First-principles data

| compound | space group | system | theory | remark | result |
|---|---|---|---|---|---|
| reaction OH* → H* + O* on Si-terminated tetragonal MoSi2(112) precovered with 12.1 O per nm² | - | in-plane cell area 1.24 nm² | rev-vdW-DF2 | not checked against measurements; the surface itself rearranges; the layer rearranges into a higher form than its reference, and a lower one may exist; the layer has a lower arrangement that the search missed; may include a further rebuilding of the surface | ΔE$_r$ (each adsorbed species calculated separately) 0.71 eV |
| HBr adsorbed on Mo(110) with an Br precoverage of 6.2 nm⁻² | - | in-plane cell area 1.12 nm² | rev-vdW-DF2 | this method missed its lab check on clean surfaces | adsorption energy (negative values indicate binding) -0.46 eV; change in adsorption energy relative to the clean surface (positive = weaker binding) 0.06 eV |
| amorphous In-Zn mixed oxide with a molar In-to-Zn ratio of 1:2 | - | O atom (neighbours Zn at 1.91 Å (which has 4 O), In at 2.20 Å (5 O), In at 2.21 Å (6 O), In at 2.26 Å (4 O); 1.77 Å from the defect) at an O vacancy (charge +1; the missing O was bonded to 1 In and 3 Zn; nearest metals Zn at 1.7 Å, In at 1.8 Å, Zn at 2.2 Å, Zn at 2.7 Å and In at 3.2 Å) | HSE06 on r2SCAN geometries | a learned potential made the glass; it may ionize in a larger cell; this form is never the stable one in HSE06 | s contribution to the local spin moment in the PAW sphere 0.012 electrons; on-site p spin magnetisation within the PAW radius 0.045 electrons |
| diamond cubic Si | Fd-3m | Cr on Si's site, charge -1, spin 3/2, about C3v symmetry, nucleus: Si with 4 Si at 2.36 Å, 3.84 Å from the atom with the most spin, mean of 6 alike | HSE | the isotropic part lacks core polarization | smallest-magnitude principal value of the ²⁹Si hyperfine tensor -4.09 MHz; middle principal silicon-29 HFC value by magnitude -4.19 MHz; silicon-29 hyperfine interaction along the principal axis of strongest coupling -4.79 MHz |
| cubic SiC (3C, F-43m) with 6.25% of the carbon atoms replaced by nitrogen (3.0×10²¹ cm⁻³) | - | periodic charge-neutral doping, pristine r2SCAN lattice constants, SOC not included | r²SCAN | not checked against measurements | Fermi energy referenced to the CBM (RBA, dopant-free host, same electron density) 0.960 eV; DOS at the Fermi level in the rigid-band approximation (undoped host, same electron density) 5.6e+21 per eV per cm³ |
| the aqueous cleavage of the Si-Si bond of Si(OH)2F-SiH3 (a cluster model of silicon) by HF | - | 3 further explicit waters, etchant at 1 mol/L, associative path | ωB97M-V/SMD//B3LYP-D4 | this method missed its lab check | electronic energy ΔE of the prereaction complex referenced to the free reactants -36.4 kJ mol⁻¹; electronic energy of the first transition state (Si–F bond formation with 2 hydrogen transfers) with respect to the isolated reactants -21.5 kJ mol⁻¹; E$_{el}$(adduct intermediate) − E$_{el}$(separated reactants) -47.9 kJ mol⁻¹; electronic energy of the second transition state relative to the separated reactants (Si-Si breaks and 3 H transfers) 30.5 kJ/mol; relative electronic energy of the product complex (separated reactants set to zero) -160.8 kJ mol⁻¹ |
| amorphous InGaZnO4 | - | Zn atom (bonded to 4 O; to 5 O without the defect; 2.58 Å from the defect) at an O vacancy (charge +2; the missing O was bonded to 2 Ga and 1 Zn; nearest metals Ga at 2.3 Å, Zn at 2.6 Å, Ga at 3.0 Å, Ga at 3.4 Å and Zn at 3.4 Å) | LAK on r2SCAN geometries | such values missed their lab check; a learned potential made the glass | ⁶⁷Zn quadrupolar coupling constant C_Q 32.3 MHz |
| shorted metal-ferroelectric-metal structure of Pca2_1 HfO$_2$(111) with Ru(0001) as top and bottom electrodes | - | abrupt-interface single-domain slab with 6 cation planes, film lattice imposed in plane on hcp Ru, zero of polarization at cubic fluorite | PBEsol on r2SCAN+rVV10 geometries | the same calculation in HSE06 missed its lab check | electron SBH at the interface on the tail side of the polarization vector 1.82 eV; electron SBH at the interface on the head side of the polarization vector 2.00 eV; Φ$_p$ (P pointing away from the interface) 2.54 eV; p-type SBH (polarization into the interface) 2.36 eV |
| amorphous In-Ga-Zn-O (In:Ga:Zn = 1:3:2) | - | O atom (bonded to 1 In, 1 Ga and 1 Zn; 2.87 Å from the defect) at an O vacancy holding one H (charge -1; as H on metal; the missing O was bonded to 2 In, 1 Ga and 1 Zn; nearest metals In at 2.0 Å, In at 2.2 Å, Ga at 2.2 Å, Zn at 2.3 Å and Ga at 3.5 Å) | LAK on r2SCAN geometries | such values missed their lab check; a learned potential made the glass; metals trap two of the electrons, and in HSE06 such forms are almost never as stable as charge +1 | ¹⁷O quadrupole coupling C_Q (eQV_zz/h) 4.35 MHz |
| β-Si3N4(0001) with 6.0 NH2 and 6.0 NH per nm² | - | etch step (*N)2(*NH)SiBr + HF(g) + H2O(g) → (*N)2SiBrF···*NH2 + H2O(g) (HF adding across the Si-N back bond (to *NH), with H2O as the proton's relay), 1.50 nm² cell | r2SCAN+rVV10 | this method missed its lab check on barriers; other bonds change too; the product isn't quite the equation's | reverse barrier height measured from the adsorbed product state 2.29 eV |
| gas-phase dissociative electron attachment e⁻ + InHMe → InMe + H⁻ | - | - | PBE0-D3(BJ)//ωB97X-D3(BJ) | not checked against measurements | thermochemical threshold E$_{th}$(0 K) 0.79 eV |
| TiSi | Pnma | F trapped at a vacancy of Si | PBEsol on rescaled r2SCAN geometries | not checked against measurements | log10 of the vacancy concentration per host atom required to trap 50% of the F at 100 °C -47.0; log10 of the vacancy concentration per host atom required to trap 50% of the F at 400 °C -26.4; log10 of the vacancy concentration per host atom required to trap 50% of the F at 800 °C -16.8 |